Simulation summary

compound, system, theory, remark, stable charge state at the VBM of Si0.5Ge0.5 [e], stable charge state for the Fermi level at the Si0.5Ge0.5 conduction band minimum [e]
SiO2 on Si0.5Ge0.5(001) strained to Si, "Si dangling bond (backed by two Si and one Ge, a centre of the Pb family) near the interface, 0.9 Å into the Si0.5Ge0.5 from interface 1", TASK, one site in one model; shallow levels aren't counted, 0.00, -1